Simulation summary

- trigonal Zr2Te2Se in P-3m1: r2SCAN+rVV10 unscreened plasma energy of free electrons 3.12 eV, least unscreened plasma energy over polarisations 1.17 eV, lowest plasmon 18.06 eV, sunlight absorbed by an opaque piece 54 %, daylight through a 10 nm film 32 %, width of hyperbolic range 0.62 eV
- orthorhombic ZnSr2F6 in Cmce: r2SCAN volume 14.0 Å³ per atom
- triclinic C14H11Br2Cu2N5 in P-1: r2SCAN+rVV10 shifted to the HSE06 gap calculated onset above band gap 0.02 eV, onset of direct absorption at 10 per μm 2.58 eV, direct absorption at 589 nm 6.3 per μm, efficiency of an ideal solar cell 0.5 μm thick by direct absorption 30.0 %
- trigonal InFe2Ba3O9 in P-3m1: r2SCAN+U energy of formation -2.17 eV per atom
- tetragonal Na2SbF6 in P42/mnm: r2SCAN mean electron mass 5.00 electron masses
- tetragonal GaIr2Y5 in I4/mcm: r2SCAN states at the Fermi level 0.86 per eV per atom
- cubic RuMg23La6 in Fm-3m: r2SCAN unscreened plasma energy of free electrons 1.97 eV, lowest plasmon 10.76 eV, plasmonic quality −ε1/ε2 at 633 nm 0.70, sunlight absorbed by an opaque piece 30 %, daylight through a 10 nm film 24 %, mean interband ε2 from 800 to 2500 nm 56
- hexagonal Ca5Sb3 in P63/mcm: r2SCAN+rVV10 net moment 0.12 μB per atom
- Hf4RhGa3 in Pmm2: r2SCAN mean Bader charge (Hf) 1.45 e, mean Bader charge (Rh) -1.90 e, mean Bader charge (Ga) -1.30 e
- monoclinic AgPtSr5 in P21/m: r2SCAN plasma frequency 1.94 eV, rms Fermi velocity 2.83 ×10⁵ m/s, resistivity times mean free path 40.2 ×10⁻¹⁶ Ω m², lowest plasma frequency 1.63 eV, highest plasma frequency 2.19 eV, resistivity times mean free path along best axis 32.7 ×10⁻¹⁶ Ω m²
- triclinic (C6H8N2)(C6I2F4) in P-1: r2SCAN+rVV10 elastic constant (C11) 24.5 GPa, elastic constant (C12) 13.2 GPa, elastic constant (C13) 18.5 GPa, elastic constant (C22) 18.9 GPa, elastic constant (C23) 10.0 GPa, elastic constant (C33) 23.5 GPa
- tetragonal AlPtTa2 in P4mm: r2SCAN colour CIELAB (L*) 82, colour CIELAB (a*) -2, colour CIELAB (b*) 7, colour CIELAB (C*) 7